Computed values

r²SCAN on r²SCAN+rVV10 geometries gives a surface Cu atom (bonded to 9 Cu, and to Co of the adsorbate; level with the adsorbate-free surface's top heavy atom; one of 2 alike) beside the adsorbed product of the step CoCp(CO)2 → Co(C5H5)(CO)* + CO* on clean Cu(111) surface (surface coverage 1.14 nm⁻²) (remark: not fully relaxed in its magnetic state; the product may have lower forms) a ground-state QTAIM charge of Cu of -0.02 e and a final-state partial charge on Cu from Bader analysis, including the charge of the core hole of 0.49 e.